Computed values

| Crystal | System | Method | Remark | Y 3d5/2 core ionization energy (relative to the vacuum level of the surface with no adsorbate, calibrated using one experimental peak) [eV] |
|---|---|---|---|---|
| (111) facet of Y2O3 in the bixbyite structure, hydroxylated to 3.1 bridging OH per nm² | surface Y atom (bonded to 5 O, and to F and O of the adsorbate; 1.6 Å below the adsorbate-free surface's top heavy atom) beside the adsorbed product of the step OH* + CF3COOH → O2CCF3* + H2O, surface coverage 0.52 nm⁻² | r2SCAN ΔSCF on r2SCAN+rVV10 geometries | its lab check passed, but had no case like this; its calibration, in a metal, may not carry over; the product may have lower forms; less sure for a transition metal in a compound | 160.19 |